Simulation summary

Task: estimate the r2SCAN+U+rVV10 result for Bi2Ni2O5 [P2, No. 3].
Answer: volume 14.2 Å³/atom

Q: What does r2SCAN+rVV10 give for Pb3Se4 [C2, No. 5]?
A: The volume is 28.7 Å³/atom.

Q: What does PBEsol give for MoMnGe [Pnma, No. 62]?
A: The volume is 13.6 Å³/atom.

Q: What does r2SCAN+rVV10 give for YC (yttrium monocarbide) [Cmc21, No. 36]?
A: The volume is 16.8 Å³/atom.